Calculated properties

Task: estimate the r2SCAN meta-GGA result for Cs₂Cu(SO₄)₂·6H₂O (space group P2₁/c).
Answer: first-neighbor distance r(H–O) 0.98 angstrom, first-neighbor distance r(S–O) 1.47 angstrom, first-neighbor distance r(Cu–O) 1.96 angstrom and first-neighbor distance r(Cs–O) 3.09 angstrom

Task: estimate the r2SCAN+rVV10 result for PdTe₂Se₄ (space group Cmmm) (remark: metallic, and in good metals electrons carry most of the heat).
Answer: ratio of bulk modulus to shear modulus 3.53, compressional wave velocity 3.30 km s⁻¹, vt 1.49 km s⁻¹, vm 1.68 km s⁻¹, ΘD 167 K and minimal lattice thermal conductivity (k_min) 0.39 W/m-K

Task: estimate the r2SCAN meta-GGA result for the Y-Mg-Au-Al compound YMgAu₄Al₂ (space group R3̄m).
Answer: reflectivity (450 nm) 55 %, reflectivity (550 nm) 64 %, reflectivity (633 nm) 74 % and reflectivity (650 nm) 76 %

Task: estimate the r2SCAN meta-GGA result for ordered Ba₁.₅Sr₀.₅YSbO₆ (space group R3).
Answer: in-plane electron effective mass m*ab 0.46 m₀ and electron effective mass along the c axis 0.44 m₀

Q: What does r2SCAN meta-GGA give for AgAuTeS₃ (space group P2₁/m)?
A: The interband absorption onset energy is 0.93 eV, the solar absorptance at zero transmittance is 64 %, the visible light transmittance of a 10 nm film is 42 %, the width of the photon-energy range with hyperbolic dispersion is 0.00 eV and the mean imaginary part of the interband dielectric function from 800 to 2500 nm is 3.4.

Q: What does r2SCAN with spin–orbit coupling give for the sodium beryllium tin fluoride Na₂BeSnF₆ (space group P1)?
A: The spin splitting of the valence band is 0.00 meV, the conduction-band spin splitting is 0.00 meV and the conduction-band spin-splitting constant α is 0.15 eV Å.

Task: estimate the r2SCAN shifted to the HSE06 gap result for the magnesium zinc iridium oxide MgZn₂IrO₆ (space group R3).
Answer: refractive index n (λ → ∞) 2.82, ε∞ 7.96, index of refraction n for 589 nm light 4.03, long-wavelength refractive-index anisotropy 0.168, refractive-index anisotropy at 589 nm 1.143 and direct absorption onset at α = 1 μm⁻¹ 1.73 eV

Q: What does r2SCAN+rVV10 give for Tl₂TcI₄Br₂ (space group C2/m)?
A: The magnitude of the Tc spin magnetic moment with spin-orbit coupling is 2.13 μB.

Q: What does r2SCAN shifted to the HSE06 gap give for the calcium nitride Ca₃N₂ (space group P3̄m1)?
A: The refractive index n (λ → ∞) is 2.33, the ε∞ is 5.44, the index of refraction n for 589 nm light is 2.52, the long-wavelength refractive-index anisotropy is 0.027, the refractive-index anisotropy at 589 nm is 0.041 and the Abbe number Vd is 8.2.

Q: What does r2SCAN+rVV10 give for C9H13N3OSSn (space group P21)?
A: The E_form is -0.02 eV atom⁻¹.

Task: estimate the r2SCAN+U result for AcCr3(BO3)4 (space group R32).
Answer: effective density of states in the valence band at room temperature 3.9e+20 cm⁻³, separation of the two highest valence bands in the VBM spin channel 0.03 eV and energy distance to the opposite-spin VBM 0.20 eV

Q: What does r2SCAN meta-GGA give for the Mg-Pt-Au compound Mg₃PtAu₂ (space group P4/mmm)?
A: The calculated band gap Eg is 0.00 eV.

Task: estimate the r2SCAN meta-GGA result for the thallium silver fluoride Tl₂Ag₂F₇ (space group Cmmm).
Answer: Vzz(Tl) 5.89 ×10²¹ V/m², EFG asymmetry parameter η at the Tl site 0.45, Vzz(Ag) 6.40 ×10²¹ V/m² and EFG asymmetry parameter η at the Ag site 0.37

Task: estimate the r2SCAN meta-GGA result for monoclinic TcO₂.
Answer: largest sphere-integrated spin magnetic moment 1.18 μB and energy of the most stable non-altermagnetic spin configuration with respect to the most stable altermagnetic one -57 meV per magnetic atom

Task: estimate the r2SCAN+rVV10 result for KPrSeS (space group R3m) (remark: 4f levels left out).
Answer: calculated direct gap Eg^dir 2.78 eV

Q: What does r2SCAN+U give for MnFe2(PO4)3 (space group C2/c)?
A: The first-order pressure coefficient of the electronic gap is 68.4 meV/GPa, the calculated volumetric deformation potential of the energy gap is -7.65 eV, the calculated direct-gap volume deformation potential aV is -7.54 eV, the d ln M/d ln V is 0.14 and the hydrostatic bulk modulus is 112 GPa.